Computed values

ωB97M-V without VV10//ωB97X-D3(BJ) run on gaseous SrH2, name: strontium dihydride (remark: not checked against measurements) finished: electronic contribution to the mean static polarizability = 8.06 Å3
ωB97M-V without VV10//ωB97X-D3(BJ) run on gaseous AlH2(hmds), name: (bis(trimethylsilyl)amido)dihydridoaluminium (remark: not checked against measurements) finished: electronic contribution to the mean static polarizability = 23.2 Å3
ωB97M-V without VV10//ωB97X-D3(BJ) run on gaseous In(OiPr)3, name: triisopropoxoindium (remark: not checked against measurements) finished: electronic contribution to the mean static polarizability = 23.6 Å3
ωB97M-V without VV10//ωB97X-D3(BJ) run on gaseous TaO(NH2)3, name: triamidooxotantalum (remark: not checked against measurements) finished: electronic contribution to the mean static polarizability = 10.6 Å3
ωB97M-V without VV10//ωB97X-D3(BJ) run on gaseous PH2(NH2), name: aminophosphine (remark: not checked against measurements) finished: electronic contribution to the mean static polarizability = 5.69 Å3
ωB97M-V without VV10//ωB97X-D3(BJ) run on gaseous NH2I, name: iodoamine (remark: not checked against measurements) finished: electronic contribution to the mean static polarizability = 6.79 Å3
ωB97M-V without VV10//ωB97X-D3(BJ) run on gaseous BMe(PH3), name: methyl(phosphine)boron (remark: not checked against measurements; a ground state's spin is unsure) finished: electronic contribution to the mean static polarizability = 9.87 Å3
ωB97M-V without VV10//ωB97X-D3(BJ) run on gaseous Nb(OEt)4, name: tetraethoxoniobium (remark: not checked against measurements) finished: electronic contribution to the mean static polarizability = 24.2 Å3
ωB97M-V without VV10//ωB97X-D3(BJ) run on gaseous GeMe2(tBu), name: (tert-butyl)dimethylgermanium (remark: not checked against measurements) finished: electronic contribution to the mean static polarizability = 16.7 Å3
ωB97M-V without VV10//ωB97X-D3(BJ) run on gaseous TiI2, name: titanium diiodide (remark: not checked against measurements) finished: electronic contribution to the mean static polarizability = 16.1 Å3
ωB97M-V without VV10//ωB97X-D3(BJ) run on gaseous Ta(NH2)5, name: pentaamidotantalum (remark: not checked against measurements) finished: electronic contribution to the mean static polarizability = 14.3 Å3
ωB97M-V without VV10//ωB97X-D3(BJ) run on gaseous PMe2(NCO), name: (isocyanato)dimethylphosphine (remark: not checked against measurements) finished: electronic contribution to the mean static polarizability = 11.2 Å3